Simulation summary

crystal, symmetry, system, theory, remark, result
zinc-doped InAlP2 (P-4m2) containing 6.8×10²⁰ cm⁻³ of substitutional Zn_Al (6.25% of that sublattice), -, "ordered alloy, periodic dopants in charge state q = 0, undoped lattice parameters from r2SCAN, w/o SOC", DFT-r2SCAN, not checked against measurements, calculated EC − EV of the undoped host 1.920 eV
theta-Al2O3, -, "N–Mg defect pair (NO–MgAl), charge +1, spin 1/2, on the O site with 3 Al at a mean 1.83 Å and the Al site with 6 O at a mean 1.93 Å, about C1 symmetry, nucleus: Al with 5 O at 1.87 to 1.93 Å and 1 N at 2.10 Å, 2.1 Å from the atom with the most spin", DD-PBE0 on HSE06 geometries, the isotropic part lacks core polarization, isotropic hyperfine parameter a for ²⁷Al -13.7 MHz; axial part b of the aluminum-27 hyperfine interaction (A∥ = A_iso + 2b) 1.20 MHz
monoclinic HfO2, P21/c, "Lu on Hf's site next to a vacancy of O, charge 0, spin 1/2, on the O site with 3 Hf at a mean 2.08 Å, about C1 symmetry, nucleus: Hf with 6 O at 2.04 to 2.23 Å, 3.44 Å from the atom with the most spin", DFT-HSE06, -, Voronoi spin population of the atom 0.208 electrons; s-projected spin magnetization within the atom's PAW sphere 0.003 electrons; p contribution to the site's PAW-sphere spin magnetisation 0.006 electrons; Nd↑ − Nd↓ in the atom's PAW sphere 0.090 electrons
reaction IrCp(CO)2* → Ir(CO)2* + (Cp)* on Ir(111) precovered with 7.4 O per nm², -, supercell area of 1.61 nm², harmonic transition-state theory on r2SCAN+rVV10//rev-vdW-DF2, "the same calculation in rev-vdW-DF2 missed its lab check on clean surfaces' barriers; the barrier may be far too high, as the path may not begin at the reactant's lowest pose; DFT didn't follow the whole path; may be too fast, as any rise to the separated fragments isn't counted", log₁₀ of the forward rate constant kf (s⁻¹) at 200 °C 1.9; log₁₀ of the forward rate constant kf (s⁻¹) at 300 °C 3.8; log₁₀ of the forward rate constant kf (s⁻¹) at 400 °C 5.2; decadic logarithm of the reactive sticking coefficient at 300 °C in the absence of blocking by the layer 0.0
a-SiO2 with one OH per six Si and one extra Ag atom, -, "charge state 0, averaged over cells", DFT-r2SCAN, not checked against measurements; the glass is a bond-switching model; a lower path may be missing, "Em (10 Å, from lowest-energy site) 0.88 eV"
the gas-phase protolysis WHCl4 + H2 → WH2Cl3 + HCl, -, -, r2SCAN-D4//ωB97X-D3(BJ) (ωB97X-V for some structures), the same calculation in ωB97M-V missed its lab check on activation energies; strong spin-orbit coupling is left out, activation enthalpy at 298 K relative to the separated reactants on the doublet surface 79.2 kJ mol⁻¹
amorphous Ru54Mo36N10, -, "melt-quenched, atoms at rest", LDA + Kubo-Greenwood on PBEsol geometries, the same calculation in r2SCAN missed its lab check on glasses; a learned potential made the glass, residual resistivity 111 μΩ·cm
amorphous SiO2 slab bearing 4.1 OH per square nanometer of surface, -, "band of the O-H stretch of hydrogen-bonded OH bonded to Si (the lower in wavenumber of 2 such; one mode per cell) at the reacting site before the step O-H* + O-MoCl4* → (O)2MoCl3* + HCl (earlier: MoCl5 binds at O-H and loses Cl as HCl), 1.5 nm² surface cell", r2SCAN+rVV10, "one small patch, and a learned potential made the glass", average bond length for the stretching mode 0.972 Å; longitudinal interatomic force constant (Cartesian IFC) of the bond 44.0 eV/Å²; H-bond contact distance between H and Cl 2.23 Å
cubic Pt, "Fm-3m, no. 225", "freestanding 0.68 nm thick membrane with (111) surface orientation, made, 3 layers of atoms, upper face decorated with ordered fluorine adatoms at an areal density of 7.5 nm⁻²", DFT-PBEsol, not checked against measurements, "fluorine adsorption energy ΔE_ads per adatom (referenced to ½ F2, negative if favorable, without zero-point correction) -1.98 eV"
SiO2 on (001)-oriented Si with 1.5% compressive biaxial strain applied, -, O atom (bonded to 2 Si at 1.62 to 1.64 Å with an angle of 131°; 2.5 Å from the defect's centre; 2.9 Å into the amorphous SiO2 from the interface) at an O vacancy (charge 0; 2.7 Å into the amorphous SiO2 from the interface) in a stack, PBEsol ΔSCF on HSE06 geometries, atoms' shifts narrowly missed their lab check; one small model of the interface, "O 1s core-electron binding energy shift (ΔCEBE), zeroed at the interior average of the amorphous SiO2 film without the defect -0.53 eV; ΔE_init(O 1s) relative to the mean binding energy inside defect-free a-SiO2 -0.12 eV; final-state contribution to the O 1s core-level shift relative to the mean line inside defect-free amorphous SiO2 -0.41 eV"
cleavage of the Al–O bond by H3PO4 in water for the AlF2(H2O)-OAl(OH)2(H2O) cluster model of Al2O3, -, "3 additional explicit waters, etchant concentration 1 mol/L, via initial coordination of the entering group to the metal", r2SCAN-D4/SMD//B3LYP-D4, "this method missed its lab check; the metal has fewer neighbors than in many solids, so may react far more easily than its film; the metal may hold too few waters; ωB97M-V's barriers on metals are below measured ones; forms with a further bridge, which can be much lower, were left out", "overall free-energy barrier ΔG‡ (25 °C, largest climb from the reactants or any earlier minimum) 38.5 kJ mol⁻¹; log10 of the Eyring rate constant per bond (s⁻¹) at 25 °C and 1 M etchant 6.1"
rutile SnO2, P42/mnm, "Nb on Sn's site next to Zn on Sn's site, in its lowest form at each charge", DFT-HSE06, the supercell may bias an open shell's anisotropy; not checked against measurements, "change in formation energy per unit tensile biaxial strain in the (001) plane for charge state +1 with the Fermi level at the valence band maximum -32 meV/%; dE_f/dε for uniaxial stress ∥ [100] (ε > 0 in tension, q = +1, EF = E_VBM, min. over orientations) -12 meV/%; maximum strain derivative of the defect formation energy over orientations, uniaxial tension along [100], charge state +1, Fermi level at the VBM -1 meV/%"